First-principles data

formula, system, theory, remark, ε_∞ (mean)
tetragonal P42/nmc HfO2 co-doped with Ta on 6.25% of cation sites and N on 3.12% of anion sites, "no applied stress, one SQS realization with cell contents Hf30Ta2O62N2", DFT-r2SCAN, "not checked against measurements; the tetragonal cell is distorted, and is tetragonal only on average", 4.79
tetragonal ZrO2 (P42/nmc), "polar-phase (101) in-plane lattice, ε_∥ = -3%, this phase in its lowest-energy epitaxial orientation", DFT-r2SCAN, not checked against measurements, 5.05
polar orthorhombic (space group No. 29) ZrO2 co-substituted with Y (6.25% of cation sites) and Gd (6.25% of cation sites) plus compensating O-site vacancies (3.12% of O sites), "no applied stress, one SQS realization with cell contents Zr28Y2Gd2O62", r2SCAN+rVV10, not checked against measurements; a more distorted form of the stress-free polar phase is lower, 4.86
P21/c ZrO2 with 3.12% of the cations replaced by Zn and 3.12% by Mo, "no applied stress, one SQS realization with cell contents Zr30ZnMoO64", DFT-HSE06, not checked against measurements, 4.58
"ZrO2:(Ga,Nb) in the polar Pca2₁ phase, on 3.12% and 3.12% of cation sites respectively", "no applied stress, one SQS realization with cell contents Zr30GaNbO64", DFT-PBEsol, not checked against measurements, 5.55
"monoclinic ZrO2, space group P21/c, doped with indium (6.25% of cation sites) and containing 1.56% compensating oxygen vacancies", "no applied stress, one SQS realization with cell contents Zr30In2O63", r2SCAN+rVV10, not checked against measurements, 4.83
t-ZrO2:Y (P42/nmc) with 12.5% Y on the cation sublattice and 3.12% charge-compensating V_O on the O sublattice, "no applied stress, one SQS realization with cell contents Zr28Y4O62", DFT-r2SCAN, -, 4.92
P42/nmc-phase Hf0.5Zr0.5O2 with 6.25% Ge cation substitution and uncompensated vacancies on 1.56% of the O sites, "no applied stress, one SQS realization with cell contents Hf15Zr15Ge2O63", r2SCAN+rVV10, "not checked against measurements; the tetragonal cell is distorted, and is tetragonal only on average", 4.93